Simulation summary

When the reaction PH3(g) → PH2* + H* (dissociative adsorption; PH2 goes to the Si atom and H to the Ge atom) at the two atoms of one dimer (bare Si and bare Ge) on clean Si0.5Ge0.5(001)-2×1, strained to the lattice of Si (−2.0%) (2.36 nm² cell) is calculated with rev-vdW-DF2//r2SCAN+rVV10 (remark: not checked against measurements; one random arrangement of the alloy), the adsorption energy before reaction (negative if bound) is -1.06 eV and the reaction energy (from the separated reactants to the product) is -1.49 eV. We ran LAK on r2SCAN geometries on SiGe (F-43m) with Be on 3.12% of the Si sites (7.3×10²⁰ cm⁻³) (ordered alloy, periodic array of neutral dopants, at the undoped r2SCAN lattice, no spin-orbit coupling) (remark: the same calculation in HSE06 missed its lab check) and found that its optical effective mass of the holes is 0.370 m_e and its unscreened plasma energy is 2.33 eV. When a C atom (in a molecule with no bond to the surface; bonded to H and 2 C) of intact adsorbed 2,2,6,6-tetramethyl-3,5-heptanedione (enol) on β-Si3N4 (0001) with surface densities of 6.0 nm⁻² for NH2 and 6.0 nm⁻² for NH (coverage 0.67 per nm²) is calculated with r2SCAN ΔSCF on r2SCAN+rVV10 geometries (remark: not checked against measurements), the core-level C 1s binding-energy shift (relative to C bonded to H and 2 C in gaseous Hthd) is -0.65 eV, the initial-state part of the C 1s shift (relative to C bonded to H and 2 C in gaseous Hthd) is 0.10 eV and the final-state (screening) part of the C 1s shift (relative to C bonded to H and 2 C in gaseous Hthd) is -0.75 eV. We ran r²SCAN on an In atom (bonded to 6 O; 3.50 Å from the defect) at an O vacancy holding two H (charge 0; as two H on metals; the missing O was bonded to 1 In and 2 Ga; nearest metals Ga at 2.0 Å, Ga at 2.1 Å, In at 2.4 Å, In at 2.9 Å and Ga at 3.6 Å) in amorphous indium-gallium oxide (2:1 In:Ga) (remark: not checked against measurements; a learned potential made the glass; with the core hole its sign may differ) and found that its initial-state In 1s binding-energy shift (relative to its element's mean in the defect-free film) is 0.47 eV and its initial-state In 1s binding-energy shift (relative to the same atom without the defect) is 0.12 eV. We ran r²SCAN on S diffusion along the (10-12)[1-210] symmetric tilt grain boundary in hcp Ru (remark: this method missed its lab check) and found that its segregation energy from its most stable site in bulk Ru (negative if bound) is -1.45 eV. We ran r2SCAN molecular dynamics on one impact of a neutral 25 eV Br atom on bare (100) face of Si with tilted dimers in p(2×2) periodicity (incident along the normal, aimed at a point 0.1 Å from the highest Si atom, on a line that passes 0.10 Å from Si at the top and 1.82 Å from Si 1.4 Å below the top, slab at 0 K, depths below the host's highest atom, negative above it) (remark: one trajectory, not a mean) and found that its kinetic energy of the projectile (at 66.2 fs) is 4.86 eV, its kinetic energy of the projectile (at 102.8 fs) is 4.10 eV, its kinetic energy of the projectile (at 210.7 fs) is 0.47 eV, its kinetic energy of the projectile (at 314 fs) is 1.34 eV and its kinetic energy of the projectile (at 395 fs) is 0.55 eV. We ran RPBE on diffusion of the interstitial O along the coincidence interface of Si-terminated NiSi2(111) with N-terminated TiN(111) (matched at 7:12 surface cells, rotated by 10.9°, TiN strained by -2.8% and -2.8%) (remark: the same calculation in r2SCAN missed its lab check; an idealized interface; some host atoms leave their sites in the lowest form) and found that its segregation energy from the same defect in bulk NiSi2 (negative if bound) is -1.65 eV. When gaseous Nb(tBu)F4 (name: (tert-butyl)tetrafluoroniobium) is calculated with PBE0-D3(BJ)//ωB97X-D3(BJ) (remark: not checked against measurements; the ion is at best metastable), the adiabatic ionization energy is 8.55 eV. When O_i defect in amorphous In-Ga-Zn oxide, cation ratio In:Ga:Zn = 2:1:3 is calculated with DD-PBE0 (remark: a learned potential made the glass; not checked against measurements; it may sooner change its charge at most sites; a lower hop is often missed), the standard deviation over sites of the lowest single-hop barrier (charge 0, the O-O bond passes to another pair of O) is 0.18 eV. We ran HSE on Fe_i in zircon-type HfO4Si (in the lowest form on its migration path) (remark: the supercell may bias an open shell's anisotropy; not checked against measurements) and found that its lowest principal value of the elastic dipole (positive if it expands the crystal) (charge 0) is 8.8 eV, its middle principal value of the elastic dipole (positive if it expands the crystal) (charge 0) is 10.6 eV and its highest principal value of the elastic dipole (positive if it expands the crystal) (charge 0) is 13.0 eV. We ran rev-vdW-DF2//r2SCAN+rVV10 on the etch step (*Ge)2(*GeH)Ge(OH) + HCl(g) → (*Ge)2GeCl(OH) + *GeH2 (HCl breaking the Ge-Ge dimer bond) on germanium (100)-(2×1) surface whose dimers each carry one OH and one H, with OH always on the same side of the row (at the Ge that starts bonded to O at 1.80, Ge at 2.44, Ge at 2.45 and Ge at 2.51 Å, whose 2.51 Å bond breaks, 1.28 nm² cell) (remark: r2SCAN+rVV10 missed its lab check on barriers; a higher saddle may lie on the way; a lower path may exist) and found that its transition-state energy (relative to the separated reactants) is 0.74 eV and its reverse barrier is 1.40 eV. When the Cl_O-Hf_Al associate in α-Al2O3 (No. 167) (charge +1, spin 1/2, about C1 symmetry, nucleus: Hf with 5 O at 2.00 to 2.22 Å and 1 Cl at 2.37 Å, part of the defect and with the most spin) is calculated with HSE (remark: hardly checked against measurements for such a metal; the orbital term is left out, and may be large; the isotropic part lacks core polarization), the principal ¹⁷⁷Hf hyperfine value (smallest in size) is -42.8 MHz, the principal ¹⁷⁷Hf hyperfine value (middle in size) is -52.1 MHz and the principal ¹⁷⁷Hf hyperfine value (largest in size) is -102 MHz. When a Ga atom (bonded to 6 O; to 5 O without the defect; 3.95 Å from the defect) at an O vacancy with one H 3.6 Å away (charge -1; as H on metal; the missing O was bonded to 3 In and 1 Ga; the metals nearest to the vacant site are Ga at 1.3 Å, In at 1.7 Å, In at 2.6 Å, In at 2.6 Å and In at 3.7 Å) in amorphous indium-gallium oxide (3:1 In:Ga) is calculated with r²SCAN (remark: such values missed their lab check; a learned potential made the glass; metals trap two of the electrons, and in HSE06 such forms are almost never as stable as charge +1), the quadrupole coupling C_Q of ⁷¹Ga is -4.5 MHz and the field-gradient asymmetry η is 0.36. We ran r²SCAN on the interstitial-substitutional H-O pair, with O replacing Ni and displaced from the ideal lattice site, in AlNi (No. 221) (CsCl type structure, 108-site supercell, 2.47 Å apart, sharing 2 host neighbours, H beside 2 Ni and 2 Al, O beside 4 Al and 1 Ni) (remark: not checked against measurements; the lone H has another site of nearly the same energy; may include binding to the vacancy beside O) and found that its binding energy (positive if they attract) is 0.116 eV. When an O atom (bonded to 2 Ga and 1 Zn; 2.73 Å from the defect) at an O vacancy holding two H (charge +2; as one H on metal and a hydroxyl; the missing O was bonded to 3 Ga; nearest metals Ga at 1.8 Å, Ga at 1.8 Å, Ga at 2.5 Å, Ga at 3.3 Å and Ga at 3.4 Å) in amorphous gallium-zinc oxide (5:1 Ga:Zn) is calculated with LAK on r2SCAN geometries (remark: such values missed their lab check; a learned potential made the glass), the quadrupole coupling C_Q of ¹⁷O is 5.32 MHz. We ran TASK on r2SCAN geometries on R3m InGaZnO4 with 11.1% of the Zn atoms replaced by La (1.4×10²¹ cm⁻³) (crystal with Ga and Zn in separate layers, periodic array of neutral dopants, at the undoped r2SCAN lattice, no spin-orbit coupling) (remark: not checked against measurements) and found that its band velocity relative to the undoped band's (corrected for the array's band folding, at the Fermi surface) is 0.99, its spectral weight kept by the unfolded band (at the Fermi surface) is 95 %, its share of the band on La (at the Fermi surface) is 1.1 % and its share of the band on the replaced atom before doping (at the Fermi surface) is 0.8 %. We ran harmonic transition-state theory on r2SCAN+rVV10//rev-vdW-DF2 on the reaction OCHCH2CO* → OCCH2CO* + H* on Ir(100) (remark: the same calculation in rev-vdW-DF2 missed its lab check on barriers) and found that its log10 of the forward rate constant in s⁻¹ (200 °C) is 11.1, its log10 of the forward rate constant in s⁻¹ (300 °C) is 11.5, its log10 of the forward rate constant in s⁻¹ (400 °C) is 11.7 and its log10 of the backward rate constant in s⁻¹ (300 °C, per site at unit coverages) is 4.4. We ran rev-vdW-DF2 on cyclo[C(CH3)(NCH3)N(CH3)SiH] ring on Ni/Si-terminated NiSi(010) with lattice constants b < a < c (remark: some starts fell apart, so it may be short-lived) and found that its net Bader charge on the adsorbate is -0.96 e, its work function change on adsorption (one adsorbate per 1.16 nm²) is -1.04 eV and its highest harmonic wavenumber of the adsorbate is 3057 cm-1. When Ag_i in monoclinic HfO2 (charge 0, spin 1/2, about C1 symmetry, nucleus: O with 3 Hf at 2.15 to 2.16 Å and 1 Ag at 2.18 Å, 2.18 Å from the atom with the most spin) is calculated with HSE (remark: this charge is never the stable one), the principal ¹⁷O hyperfine value (smallest in size) is -15.3 MHz, the principal ¹⁷O hyperfine value (middle in size) is -15.5 MHz, the principal ¹⁷O hyperfine value (largest in size) is -55.0 MHz and the core-polarization part of the isotropic ¹⁷O hyperfine coupling is 10.9 MHz. We ran CCSD(T)//ωB97X-D3(BJ) on the gas-phase dissociative electron attachment e⁻ + HfCp(OH)2 → HfCp(OH)⁻ + OH (remark: not checked against measurements) and found that its thermochemical threshold energy at 0 K is 5.14 eV. We ran r2SCAN+rVV10 on r2SCAN geometries on interstitial Ir in amorphous GeSe (charge +3, Fermi level at mid-gap, mean over cells' lowest sites) (remark: not checked against measurements; a learned potential made the glass) and found that its solution energy (against bulk Ir) is 0.12 eV and its solution energy (against a free Ir atom) is -7.46 eV. We ran HSE06 ΔSCF on r2SCAN geometries on the Mg_Al-H_i associate in rhombohedral AlLaO3 (charge 0, atom: O with 1 Al at 1.84 Å, 1 Mg at 2.00 Å and 4 La at 2.54 to 2.87 Å, 2.0 Å from the defect) (remark: such values missed their lab check) and found that its core-level O 1s binding-energy shift (relative to the perfect crystal) is -0.40 eV. We ran HSE on Ta_Ga in zinc-blende AsGa (No. 216) (net spin 1 μB at charge +1 and 2 μB at charge 0) and found that its transition level above valence band (+1/0) is 0.56 eV and its transition level below conduction band (+1/0) is 0.79 eV. We ran rev-vdW-DF2 on the band of the wag of SH2 bonded to Zn (the highest in wavenumber of 3 such; one mode per cell) at the reacting site after the step S-H* + MoO2Cl2 → S-MoO2Cl* + HCl on sphalerite-type ZnS(110) with a 2:1 mix of molecular and dissociated (SH + H) H2S, totaling one molecule per surface Zn (1.2 nm² cell) (remark: the product may have lower forms) and found that its harmonic wavenumber is 611 cm-1. When a C atom (bonded to H, O and 2 C) of intact adsorbed iPrOH on bare MgO(100) (coverage 0.71 per nm²) is calculated with HSE06 ΔSCF on r2SCAN+rVV10 geometries (remark: not checked against measurements), the core-level C 1s binding-energy shift (relative to C bonded to H, O and 2 C in gaseous iPrOH) is -0.94 eV. When a C atom (bonded to 3 H and Si; one of 2 alike) of intact adsorbed SiMe2Cl2 on bare Rh(111) surface (coverage 1.01 per nm²) is calculated with PBEsol ΔSCF on r2SCAN+rVV10 geometries (remark: its lab check passed, but had no case like this; at best metastable, as a reacted form is lower; the hole is probably overscreened in this small cell), the core-level C 1s binding energy (from the Fermi level, calibrated to one measured line) is 284.46 eV. We ran GGA-PBEsol on a single Cu adatom on monolayer WS2 (remark: the same calculation in r2SCAN+rVV10 missed its lab check on barriers) and found that its hopping diffusion barrier in the easiest direction is 0.286 eV. When the reaction MoO2Br2* → MoOBr2* + O* on Si-terminated Mo3Si(110) precovered with 14.8 H per nm² (1.35 nm² cell) is calculated with r2SCAN+rVV10//rev-vdW-DF2 (remark: the same calculation in rev-vdW-DF2 missed its lab check on clean surfaces' barriers; the barrier may be too high, as the path starts above the reactants' lowest state; the layer rearranges into a higher form than its reference, and a lower one may exist), the energy of the transition state relative to the gas-phase reactant is -2.30 eV and the energy of the transition state less that on the clean surface, both relative to the gas is 0.50 eV. When the gas-phase protolysis NbH3Cp2 + N2H4 → NbH2(NH2NH)Cp2 + H2 is calculated with ωB97X-D3(BJ), the reaction entropy at 298 K and 1 bar is -35.0 J/(mol K) and the zero-point contribution to the reaction enthalpy is -20.9 kJ/mol. We ran rev-vdW-DF2 on SiH3 adsorbed on Si-terminated CoSi2(111) precovered with 0.7 iPr-dad per nm² (1.49 nm² cell, iPr-dad: 1,4-diisopropyl-1,4-diazabutadiene) and found that its net Bader charge on the adsorbate is -0.02 e, its work function change on adsorption is 0.13 eV and its highest harmonic wavenumber of the adsorbate is 2054 cm-1. We ran B3LYP-D4/C-PCM on the third transition state in the aqueous cleavage of the Si-Si bond of SiH2(OH)-SiH3 (a cluster model of silicon) by HF2⁻ with NH4⁺ (3 further explicit waters, etchant at 1 mol/L, its parts already together, associative path; at this point: Si-Si breaks) and found that its Si-Si distance (bond to the leaving group) is 2.980 Å and its magnitude of the imaginary frequency is 110 cm-1. When initially bare W(110), after adsorbing 3.5 I per nm² (0.85 nm² cell) is calculated with r2SCAN+rVV10 (remark: this method missed its lab check on level shifts), the work function is 4.10 eV and the change in work function from the unmodified surface is -0.83 eV.